Calculated properties

SnPbSSe (Cm) / DFT-r2SCAN (remark: doubtful: the gap is so narrow that the bands may be inverted) / electron effective mass 0.13 m_e
In3Al3N5Sb (Cm) / DFT-r2SCAN / volume 15 Å³/atom
LaAg2Sn2 (I4/mmm) / DFT-r2SCAN / lattice constant a 4.565 Å / lattice constant c 11.85 Å / density 7.963 g/cm³ / mean distance to the nearest neighbour 2.919 Å
YLuInF7 (Amm2), at the lattice parameters of LuScInF7 / DFT-PBEsol / lowest optical phonon at the zone centre (negative if imaginary) -84.19 cm⁻¹ / mean electronic relative permittivity 2.798 / long-wavelength refractive index (mean over directions) 1.673
BaSrAg (I4mm) / DFT-PBEsol / bulk modulus 19 GPa
TiW2Sn (Ama2) / vdW-DF3-opt1 (remark: doubtful: it includes the strain energy of another functional's geometry) / formation energy 0.0 eV/atom
RbRhSe2 (R3m) / MS1 / hole mass (harmonic mean over directions) 1.380 m_e
LuYRu2Si2 (P4mm) / DFT-PBEsol / theoretical band gap 0.0 eV
B1 tantalum carbide, under biaxial strain of -0.5% in the (110) plane / AM05 / density of states within about 0.2 eV of the Fermi level 0.302 states/eV per atom / mean Fermi velocity 9.752 10⁵ m/s / energy relative to the unstrained cell 1.145 meV/atom / mean in-plane stress, positive in tension -3.514 GPa
Tl3VSe2S2 (Fmm2) / DFT (LDA) / volume 25 Å³/atom
Y2ZrIr3 (P-3m1) / PET-OMat-S (machine-learned potential) (remark: without LO-TO splitting) / highest zone-center phonon 194 cm-1
Hg2Zn4S3Se3 (P3m1) / DFT-r2SCAN / electron effective mass 0.11 m_e